{"compound": "amorphous TeO2", "system": "reaction Te-O + H2O → Te-OH + H-O of one molecule with one Te-O bond, at one 2.13 Å bond picked as typical, with the attacked Te bonded to 4 O, and the leaving O to 2 Te at an angle of 132° to the bond, at the transition state", "method": "r²SCAN+rVV10", "remark": "a learned potential made the glass", "Bader charge of the attacked Te [e]": 2.37, "Bader charge of the leaving O [e]": -1.18, "Bader charge of the molecule's O [e]": -1.25, "Bader charge of the transferred H [e]": 0.64}